DFT results

1. IrPS3Se (C2/m), sheet, 1 layer: HSE06+D3 computed smallest valence-to-conduction band gap at the same k-point 2.673 eV
2. orthorhombic CaSn2S5 (Pmmn): HSE06+D3(BJ) computed smallest valence-to-conduction band gap at the same k-point 2.214 eV, harmonic average of the effective mass of holes over crystal directions 0.811 mₑ
3. HgZn3S3Se (R3m), (11-20) surface, 3.9 Å film: HSE06 computed smallest valence-to-conduction band gap at the same k-point 3.156 eV
4. SrCa5O6 (C2/m), (010) surface, 15.4 Å film: BLYP+D3(BJ) computed smallest valence-to-conduction band gap at the same k-point 2.477 eV
5. orthorhombic BaZrF6(110) (Cmme), film thickness 15.8 Å: PBEsol computed smallest valence-to-conduction band gap at the same k-point 6.288 eV
6. monoclinic AlNbO4(001), film thickness 12.3 Å: HSE06@PBE computed smallest valence-to-conduction band gap at the same k-point 5.434 eV
7. monoclinic Mg2Cd2ZnS5 (Cm): PBEsol computed smallest valence-to-conduction band gap at the same k-point 1.936 eV
8. trigonal SrAlSiH(11-20) (P3m1), film thickness 8.4 Å: HSE06 computed smallest valence-to-conduction band gap at the same k-point 1.345 eV